Simulation summary

Compound & Symmetry & Method & Result \\
\hline
CaCdSi2P4 & C2 & r²SCAN+rVV10 & density 3.26 g/cm³; cohesive energy 3.90 eV/atom \\
Ti3PbC2 & P63/mmc & r²SCAN & density 7.58 g/cm³; cohesive energy 6.16 eV/atom; states at Fermi level 0.343 per eV per atom \\
CuNi$_3$ & Pm-3m & r²SCAN & density 9.30 g/cm³; energy above competing phases 54 meV/atom; cohesive energy 4.41 eV/atom; states at Fermi level 0.83 per eV per atom \\
MnPb$_8$Ge$_7$F$_{48}$ & P-1 & PBE0 & density 4.98 g/cm³; energy above competing phases -2 meV/atom \\
Ga$_3$TcN$_{20}$O$_{56}$ & I-4 & r²SCAN+rVV10 & density 2.60 g/cm³; energy above competing phases 29 meV/atom; cohesive energy 3.83 eV/atom \\
NbMg$_2$N$_3$ & C2/c & r²SCAN+rVV10 & density 4.17 g/cm³; energy above competing phases -151 meV/atom; cohesive energy 5.41 eV/atom \\
Ga$_4$In$_2$O$_9$ & P-3c1 & r²SCAN+rVV10 & density 6.85 g/cm³; energy above competing phases 44 meV/atom; cohesive energy 4.90 eV/atom \\
Cu$_3$PdLa$_3$ & Imm2 & r²SCAN & density 7.12 g/cm³; energy above competing phases 40 meV/atom; cohesive energy 4.27 eV/atom; states at Fermi level 0.72 per eV per atom \\
Pt$_5$B$_2$ & C2/c & r²SCAN & density 17.63 g/cm³; cohesive energy 6.05 eV/atom; states at Fermi level 0.37 per eV per atom \\
Sb$_2$AsSe$_2$ & C2/m & r²SCAN+rVV10 & density 5.95 g/cm³; energy above competing phases -4 meV/atom; cohesive energy 3.01 eV/atom \\
RuGa2 & Fddd & r²SCAN+rVV10 & density 9.60 g/cm³; energy above competing phases -85 meV/atom; cohesive energy 4.71 eV/atom \\
YMg3Ga2 & Immm & r²SCAN & density 3.85 g/cm³; energy above competing phases 38 meV/atom; cohesive energy 2.84 eV/atom; states at Fermi level 0.38 per eV per atom \\